Σ9(114) copper bicrystal with a substitutional sulfur impurity at the small-volume boundary site by PET-MAD (a learned potential) → grain boundary segregation energy per defect 0.261 eV, excess free volume 0.877 Å